Computed values

According to HSE, Sr₂AgMg in #38 (in the unit cell of Sr₂AgZn) has a density of states within about 0.2 eV of the Fermi level of 0.634 states/eV per atom and a mean Fermi velocity of 4.760 10⁵ m/s.
According to GGA-PBEsol, V₂Mo₃ in #166 has a density of states within about 0.2 eV of the Fermi level of 0.609 states/eV per atom, a shear modulus (Hill average) of 95.00 GPa, a Young's modulus (Hill average) of 252.7 GPa, an elastic constant C11 of 369.0 GPa, an elastic constant C12 of 175.7 GPa and an elastic constant C13 of 201.5 GPa.
According to GGA-PBEsol, cubic Laves phase TaCr₂ ((111) plane strained biaxially by +0.75%) has a density of states within about 0.2 eV of the Fermi level of 1.013 states/eV per atom, an energy relative to the unstrained cell of 1.695 meV/atom and a mean in-plane stress, positive in tension of 2.716 GPa.
According to AM05, V₃Al in #123 has a density of states within about 0.2 eV of the Fermi level of 0.735 states/eV per atom and a mean Fermi velocity of 2.880 10⁵ m/s.
According to HSE12, Y3Sb2Te in P-3m1 has a density of states within about 0.2 eV of the Fermi level of 0.260 states/eV per atom.
According to r2SCAN+SOC, In₃B₂P₂Sb₃ in #160 has a density of states within about 0.2 eV of the Fermi level of 0.149 states/eV per atom.
At the GGA-PBEsol level, NbPt₂Zn₃ in #123 shows a density of states within about 0.2 eV of the Fermi level of 0.323 states/eV per atom, a shear modulus (Hill average) of 67.56 GPa, a Young's modulus (Hill average) of 180.6 GPa, an elastic constant C11 of 284.9 GPa, an elastic constant C12 of 121.7 GPa and an elastic constant C13 of 163.6 GPa.
At the LDA level, Pt₃Rh in #221 (under an applied pressure of 6 GPa) shows a density of states within about 0.2 eV of the Fermi level of 1.697 states/eV per atom and a mean Fermi velocity of 3.397 10⁵ m/s.
At the r²SCAN level, MgIr₂Sn₂ in #164 ((11-20) plane strained biaxially by -0.75%) shows a density of states within about 0.2 eV of the Fermi level of 0.378 states/eV per atom, an energy relative to the unstrained cell of 1.680 meV/atom and a mean in-plane stress, positive in tension of -1.911 GPa.
According to r²SCAN, Hf3ZrN3 in R3m has a density of states within about 0.2 eV of the Fermi level of 0.571 states/eV per atom.
At the vdW-DF3-opt1 level, GaAs in P63/mmc (on the lattice of AlAs) shows a density of states within about 0.2 eV of the Fermi level of 0.412 states/eV per atom and a mean Fermi velocity of 7.975 10⁵ m/s.
At the r²SCAN level, Zr2NiGe in P21/m shows a density of states within about 0.2 eV of the Fermi level of 0.832 states/eV per atom.